Simulation summary

compound  functional  remark  result
a single Mo adatom on Ru(0001) with a quarter monolayer of O  r2SCAN+rVV10  not checked against measurements; the adatom is metastable, as it's lower once it enters or rearranges the surface; it may sink or react before it hops; the slab's magnetism may be an artefact; the added element's arrangement is assumed  activation energy for adatom hopping along the easiest direction 1.250 eV
single Cu adatom on the Cu_0.75Co_0.25 surface alloy on Cu(100) (alloyed in the top layer only)  RPBE  not checked against measurements; the added element's arrangement is assumed  activation energy for adatom hopping along the easiest direction 0.578 eV; exchange-mechanism migration barrier of the adatom at the surface 0.711 eV
single Mo adatom on a coherently strained Pt bilayer on a substrate of Ir(111)  r2SCAN+rVV10  not checked against measurements; functionals disagree on its spin; the added element's arrangement is assumed  activation energy for adatom hopping along the easiest direction 0.200 eV
single Ru adatom on Sn-substituted W(110) (Sn in 1/4 of the top layer)  RPBE  not checked against measurements; the added element's arrangement is assumed  activation energy for adatom hopping along the easiest direction 1.369 eV; exchange-mechanism migration barrier of the adatom at the surface 1.519 eV
single adatom of Cu on the Mo(110) substrate capped with one pseudomorphic Nb layer  RPBE  not checked against measurements; the added element's arrangement is assumed  activation energy for adatom hopping along the easiest direction 0.217 eV
a single Cu adatom on Ta(110) with Ga in a quarter of its top layer  r2SCAN+rVV10  not checked against measurements; a lower route may have been missed; the added element's arrangement is assumed  activation energy for adatom hopping along the easiest direction 0.557 eV